{"compound": "Gd2ZnO4", "space_group": "C2/m, No. 12", "system": "Gd_Zn + Zn_Gd antisite pair, charge: 0", "method": "DFT (r2SCAN)", "energy cost of swapping two nearby atoms [eV]": 1.98}
{"compound": "InPO4", "space_group": "Pnma", "system": "O and P on each other's sites, charge: 0", "method": "DFT (r2SCAN)", "remark": "ends as another defect, in which an exchanged atom lies far from the site that it was given", "energy cost of swapping two nearby atoms [eV]": 11.80}
{"compound": "Nb3WIr4", "space_group": "Pmmm", "system": "Nb and W on each other's sites, charge: 0", "method": "DFT (r2SCAN)", "energy cost of swapping two nearby atoms [eV]": -0.05}
{"compound": "A15 V3As", "space_group": "Pm-3n", "system": "As and V on each other's sites, charge: 0", "method": "DFT (r2SCAN)", "energy cost of swapping two nearby atoms [eV]": 3.03}
{"compound": "TiNb2C2", "space_group": "C2/c, No. 15", "system": "Nb_Ti + Ti_Nb antisite pair, charge: 0", "method": "DFT (r2SCAN)", "energy cost of swapping two nearby atoms [eV]": -0.07}
{"compound": "triclinic copper tungstate", "space_group": "P-1, No. 2", "system": "Cu_W + W_Cu antisite pair, charge: 0", "method": "DFT (r2SCAN)", "energy cost of swapping two nearby atoms [eV]": 3.23}
{"compound": "C14H8Cu2N6O", "space_group": "C2/c, No. 15", "system": "N_O + O_N antisite pair, charge: 0", "method": "r2SCAN+rVV10", "energy cost of swapping two nearby atoms [eV]": -0.52}
{"compound": "D019 MoRh3", "system": "Mo_Rh + Rh_Mo antisite pair, charge: 0", "method": "DFT (r2SCAN)", "energy cost of swapping two nearby atoms [eV]": 1.00}